Calculated properties

MoO5W [No. 38]
functional: SevenNet-0 (machine-learned potential)
remark: without LO-TO splitting
highest phonon wavenumber at q = 0 (without LO–TO splitting): 754 cm^-1